Compound; Symmetry; System; Method; Remark; Result; experiment
MoW2N3; I4/mmm; -; r2SCAN; -; heat of formation -0.13 eV/atom; -
hexagonal LuAuGe; P6₃mc, no. 186; -1% axial strain in the [0001] direction; PBE; -; computed band gap E_g 0.00 eV; -
trigonal HfSSe; P3m1, no. 156; under biaxial strain of +3% in the (0001) plane, other dimensions fixed; LDA; -; reciprocal of the direction-averaged inverse hole effective mass 0.266 mₑ; -
WMo; Cmmm; -1% biaxial strain in the (100) plane; r2SCAN; doubtful: it includes the strain energy of another functional's geometry; E_strained − E_unstrained 13.17 meV/atom; -
monoclinic HfS₃; P2₁/m, no. 11; -2% axial strain in the [001] direction; CHGNet 0.3.0+D3(BJ) (machine-learned potential); -; atomic volume 19.4 Å3/atom; -
WS₂; -; 2D sheet; rev-vdW-DF2; -; average in-plane Young's modulus of the sheet 147.2 N/m; -
InGa3Se3S; P3m1; +4.5% uniaxial strain along [1-100]; PET-MAD-S 1.6+D3(BJ) (machine-learned potential); -; wavenumber of the lowest-lying optical phonon at the Brillouin zone centre (negative if imaginary) 19.93 cm-1; -
monoclinic In₂GeSiO₇; Cm, no. 8; +1.5% axial strain in the [100] direction; PBE+D3(BJ); -; computed band gap E_g 2.51 eV; -
HfZr2CrF12; R-3m; +2.4% biaxial strain in the (0001) plane; PBEsol; doubtful; "near-Fermi-level density of states (DOS, window half-width ≈ 0.4 eV) 0.585 states/eV per atom; spin polarisation near the Fermi level 29.82 %"; -
monoclinic VPd₃Ni₂SiGe₂; Pm, no. 6; -; PBEsol; -; atomic volume 13.5 Å3/atom; -
orthorhombic ZrO₂; Pca2₁, no. 29; -; TPSS; -; computed band gap E_g 4.03 eV; ZrO2 (phase not stated): band gap 5.8 eV
orthorhombic HfZr₂TiN₄; Cccm, no. 66; -; optB88-vdW; doubtful: it includes the strain energy of another functional's geometry; E − E(I4/mmm ordering) -7.737 meV/atom; -